First-principles data

## Ti$_{5}$Sb$_{3}$ (space group P6$_{3}$/mcm, No. 193)
r2SCAN+rVV10 results
formation energy per atom: -0.6 eV per atom

## Nb$_{5}$Cu (space group P4/mmm, No. 123)
DFT-PBEsol results
formation energy per atom: 0.0 eV per atom

## Pb2TiO4 (space group Pnma)
r2SCANh results
formation energy per atom: -2.1 eV per atom

## LiBaYTe$_{3}$ (space group Cmcm, No. 63)
r2SCAN+rVV10 results
formation energy per atom: -1.7 eV per atom

## PrFe$_{2}$GeC (space group Cmcm, No. 63)
DFT (r2SCAN) results
formation energy per atom: -0.3 eV per atom

## chalcopyrite copper indium selenide (space group I-42d, No. 122)
HSE06+D3 results
formation energy per atom: -0.5 eV per atom
observed: formation enthalpy = -0.52 eV/atom

## LuCu$_{2}$O$_{4}$ (space group I4$_{1}$/a, No. 88)
DFT (r2SCAN) results
formation energy per atom: -1.9 eV per atom

## Sc$_{8}$C$_{3}$OS$_{4}$ (space group R-3m, No. 166)
r2SCAN+rVV10 results
formation energy per atom: -1.9 eV per atom